According to HSE06 on r2SCAN geometries, positive (interstitial-type) Frank partial with an K interstitial in Si (space group Fd-3m) (Burgers vector 1/3⟨111⟩, line along ⟨110⟩, fault plane (111), core structure: 5/7 ring, with every atom fourfold, one defect per 15.4 Å of line) (remark: not checked against measurements) has a stable q (core site, EF − EV = Eg/2) of 0.00 e, a most stable charge state in the bulk with the Fermi level at mid-gap of 1 e, a +1/0 charge-state transition energy at the dislocation core, referenced to the bulk valence band edge of 0.42 eV and an ε(+1/-1) − E_VBM in the bulk of 0.87 eV.

At the r2SCAN+rVV10 level, a free-standing (001) film of 6 cation layers cut from non-polar orthorhombic (Pbcn) ZrO2 (indexed on a 5.0 × 5.6 × 5.2 Å cell, with 1 H2O taken up on each face per 28 Å² cell) (remark: not checked against measurements; the Pbcn crystal isn't quite a minimum; it may have no barrier to the lower form; sensitive to the arrangement of H; only metastable) shows an absolute electrostatic potential energy difference between the vacuum regions on either side of the slab of 0.00 eV.

According to transition-state theory on HSE06-D3(BJ)//r2SCAN+rVV10, the reaction [CH3O3S]* + Hf(NMe2)4 → NMe2* + [CH3O3S]Hf(NMe2)3* (Hf(NMe2)4 = tetrakis(dimethylamido)hafnium) at a full inhibitor layer of methanesulfonic acid (bound by MeSO3H + OH* → CH3SO3* + H2O; 4.2 per nm²) on amorphous HfO2 with 6.7 OH/nm² (1.19 nm² slab cell, gas phase at 10 Pa) (remark: not checked against measurements; from a constrained structure, not a true saddle; in the adsorbed product the ligand only bridges to the surface; one patch of a glass that a learned potential made; the constraint may raise the top; the product can fall back, so it assumes a further step that takes 1 s; with estimated vibrations) has a base-10 logarithm of the per-site net rate in s⁻¹ at 150 °C, assuming no competing reactions of -30.8, a base-10 logarithm of the per-site net rate in s⁻¹ at 250 °C, assuming no competing reactions of -28.9 and a base-10 logarithm of the per-site net rate in s⁻¹ at 350 °C, assuming no competing reactions of -27.6.

According to r2SCAN+rVV10, the reaction Si-O + HF → Si-F + H-O of one molecule with one Si-O bond in Si32P4O74 model of phosphosilicate glass with one phosphorus atom per eight silicon atoms (a single typical 1.6 Å bond between the attacked Si (bound to 4 O) and the leaving O (bound to 2 Si, bond angle 156°)) (remark: this method missed its lab check on reaction energies; the glass is a bond-switching model) has an energy of reaction from the separated gas molecule and glass, negative when energetically favored of 0.06 eV.

At the r²SCAN level, W solute at the Σ5(310)[001] STGB in fcc Ir (Ir-site substitution at the site of greatest compression, GB area per solute 0.94 nm²) (remark: this method missed its lab check) shows a segregation energy relative to a substitutional site in bulk Ir (negative = favorable segregation) of -0.32 eV.

At the PBE0-D3(BJ)//ωB97X-D3(BJ) level, the gas-phase dissociative electron attachment e⁻ + HfBr(NMe2)2 → Hf(NMe2)2⁻ + Br (remark: not checked against measurements) shows a 0 K thermochemical threshold energy of 4.57 eV.

At the rev-vdW-DF2 level, the surface reaction CHNCHC_ads → CCHNC_ads + H_ads on CoSi(100), Co/Si termination shows a length of the breaking C-H bond in the transition state of 1.65 Å, a ν_imag of the transition state (magnitude, slab frozen) of 602 cm^-1, a net Bader charge of the adsorbate at the transition state of -1.88 e and a ZPE correction to the forward barrier of -0.17 eV.

According to r2SCAN+rVV10//rev-vdW-DF2, adsorbed Al(C2H5)2F on Al-terminated RuAl(100) (remark: the same calculation in rev-vdW-DF2 missed its lab check) has an adsorbate binding energy (negative = attractive) of -2.36 eV and an energy of formation from Al(s), CH4(g), HF(g) and H2(g) of -0.54 eV.

According to RPBE, Mn located at the Σ7 (0001) twist grain boundary of hcp Ru (one impurity atom per 1.33 nm²) (remark: only its sign in r2SCAN was checked against measurements) has an effect of solute on work of separation, per solute atom, Rice-Wang (positive = cohesion-enhancing, negative = embrittling), ground-state solute site on either fracture surface of -0.15 eV.

According to r²SCAN, ZrPd (space group Cmcm) (r²SCAN meta-GGA geometry, axes labelled b, c, a from longest to shortest) (remark: the lattice has imaginary phonons at 295 K in one or more functionals) has an areal ballistic conductance for transport normal to the (111) plane of 0.449 ×10¹⁵ S/m².

At the rev-vdW-DF2 level, HN(CH3)2 adsorbed on Si/Ti-terminated Ti5Si3(0001) (remark: the program warned about an electronic state) shows a minimum bond length from adsorbed-species nitrogen to surface titanium of 2.27 Å and a length of the C–N bond in the adsorbed state of 1.48 Å.

According to rev-vdW-DF2, the reaction AlH2* → AlH* + H* on Rh(111) has a length of the breaking Al-H bond in the transition state of 2.41 Å, a ν_imag of the transition state (magnitude, slab frozen) of 348 cm^-1, a net Bader charge of the adsorbate at the transition state of 1.14 e and a ZPE correction to the forward barrier of -0.04 eV.

At the rev-vdW-DF2//r2SCAN+rVV10 level, the reaction HF(g) → HF(surface, split or whole) on initially clean (010) facet of α-phase MoO3 with HF adsorbed to a surface density of 1.5 × 10¹⁴ molecules/cm² (surface area of 1.29 nm² per cell) (remark: not checked against measurements; the slab may be too thin) shows an average reaction energy from zero to this coverage of -0.29 eV and an avg. reaction energy, initial coverage 0.8 nm⁻², final coverage as stated of -0.38 eV.

According to r²SCAN, a N substitutional on O (N_O) in monoclinic Ga2O3 (O site type: 3 × Ga at mean 1.91 Å, spin polarization 1 μB at q = +2 and 0 μB at q = +1, metastable minimum used for q = +1) (remark: such values missed their lab check) has an effective phonon frequency ħΩ for charge state +2 in the +2/+1 configuration coordinate diagram of 28 meV, a relaxation energy in charge state +1, from the equilibrium geometry of charge state +2 of 1.53 eV, a Huang–Rhys factor S for relaxation in charge state +1 from the geometry of charge state +2 of 49 and an effective phonon frequency ħΩ for charge state +1 in the +2/+1 configuration coordinate diagram of 27 meV.

At the PW6B95-D3(BJ)//ωB97X-D3(BJ) level, the gas-phase oxidative-addition pathway from MoBr4 + Si2H6 to Mo(SiH3)2Br4 (remark: the same calculation in ωB97M-V missed its lab check on transition metals' reaction enthalpies) shows a heat of reaction ΔH at 298 K of 86.6 kJ/mol.

According to r²SCAN, Si substituting for Zn, with H added, near the a-HfO2/a-InGaZn4O7 interface (distance from interface 1 into the amorphous InGaZn4O7: 2.3 Å) (remark: one site in one model; shallow levels aren't counted) has a stable charge q between the valence and conduction band edges of a-InGaZn4O7 of 3 e.